Computed values

With r²SCAN, we obtain for a (100)-oriented Ba2CaS3 surface in Immm, orthorhombic (thickness t = 8.6 Å) a conduction band minimum below the vacuum level of 1.5 eV.
With PBEsol+D3, we obtain for the (100) surface of RbSnCl3 in P21/m (22.0 Å film) a conduction band minimum below the vacuum level of 2.4 eV.
Calculations on a (100)-oriented Al2AsInP2 surface in I-4m2, tetragonal (thickness t = 6.0 Å) with GGA-PBEsol yield a conduction band minimum below the vacuum level of 5.0 eV.
Calculations on a slab cut parallel to the (11-20) plane of Mg2PbS3 (ca. 8 Å thick, in the ordered crystal's own setting) with GGA-PBEsol yield a conduction band minimum below the vacuum level of 3.3 eV.
Calculations on a 2D form of I7Ta3Te in P6_3mc, hexagonal (layer count 2) with HISS+SOC (remark: doubtful) yield a conduction band minimum below the vacuum level of 5.0 eV.
Calculations on a (100)-oriented MgN2Zr surface in Pnma, orthorhombic (thickness t = 9.6 Å) with HSE yield a conduction band minimum below the vacuum level of 2.0 eV.
Calculations on a sheet of Sn4PtS5Se5 in Cm (1 layer) with rev-vdW-DF2 (remark: doubtful) yield a conduction band minimum below the vacuum level of 5.2 eV.
Calculations on a slab cut parallel to the (001) plane of MgNaO2Rb (slab thickness of about 9 Å, indexed in the ordered cell, Rb atoms nearest the surface replaced with Tl) with HSEsol+SOC yield a conduction band minimum below the vacuum level of 1.8 eV.